- adsorbate-free (111) surface of CoSi2 with Si/Co/Si as its top three atomic layers, C atom (bonded to 2 H, and to Si and Co of the surface) of intact adsorbed CH2, coverage 0.91 × 10¹⁴ cm⁻²: PBEsol ΔSCF on r2SCAN+rVV10 geometries (remark: its lab check passed, but had no case like this) core-level C 1s binding energy (from the Fermi level, calibrated to one measured line) 282.66 eV